Calculated properties

Crystal & Space group & System & Functional & Remark & Result \\
\hline
ZrCoZn$_{4}$ & Pmma, #51 & - & PET-OMat-S (machine-learned potential) & - & G$_{H}$ 36.80 GPa; aggregate Young's modulus Y (VRH) 99.03 GPa; Poisson's ratio ν$_{H}$ in the Hill approximation 0.345 \\
CuHg$_{2}$GaTe$_{2}$S$_{2}$ & C2, #5 & - & PBEsol+D3(BJ) & doubtful: it includes the strain energy of another functional's geometry & E$_{form}$ -0.25 eV atom⁻¹ \\
TaWMo2 & - & (010) film, about 9 Å thick (on the ordered crystal's own axes), with Nb for the outermost Mo & HSE06 & - & density of states within about 0.2 eV of the Fermi energy 0.585 states/eV per atom \\
Rh$_{2}$Ir$_{5}$Pt & C222, #21 & - & MACE-MPA-0 (machine-learned potential) & - & G$_{H}$ 187.7 GPa; aggregate Young's modulus Y (VRH) 482.3 GPa; highest zone-center phonon frequency of the computed cell 214.1 cm⁻¹; enthalpy of mixing ΔH$_{mix}$ from the I4/mmm end members RhPt$_{3}$ and RhIr$_{3}$ 14.84 meV atom⁻¹; Poisson's ratio ν$_{H}$ in the Hill approximation 0.285; isotropic aggregate V$_{P}$ 5.633 km s⁻¹ \\
Cr2AlC MAX phase & P63/mmc & Re substituting for Al, 1 in 8 & GGA-PBEsol & doubtful: the cells may be in different spin or electronic states, so their differences needn't come from the stated change & substitution energy E$_{sub}$ 1.26 eV \\
RhPtPd$_{6}$ & P4/mmm, #123 & neutral Pd-site vacancy (next to 8 Pd and 4 Pt), 32-atom cell & TM & - & density of states within about 0.4 eV of the Fermi energy 1.662 states/eV per atom \\
CeGaO3 & Pnma & - & BLYP & doubtful: it includes the strain energy of another functional's geometry & E$_{form}$ -2.62 eV atom⁻¹ \\
Ti$_{3}$Ga & - & (111) thin film, about 9 Å thick, with Al for the outermost Ga & GGA-PBEsol & - & density of states within about 0.2 eV of the Fermi energy 1.151 states/eV per atom; spin polarization near the Fermi level 11.45 %; highest spin magnetic moment among all atomic sites 0.488 Bohr magnetons \\
YZr$_{2}$Co$_{9}$ & R3m, #160 & neutral Zr-site vacancy (16-fold site), 36-atom cell & GGA-PBEsol & - & mean outward NN displacement Δr around the defect -0.008 Å; maximum displacement of a host atom from its unrelaxed position 0.433 Å \\
CaZnSbH & R3m, #160 & (11$\bar{2}$0) surface, 4.3 Å film & mBEEF & - & IP 4.82 eV \\
Ti6C2N & P42/mnm & (100) surface, 5.0 Å film & GGA-PBEsol & - & work function Φ 3.11 eV \\
BaSr4Ca8 & C2/m & (100) surface, 6.3 Å film & GGA-PBEsol & - & work function Φ 2.66 eV \\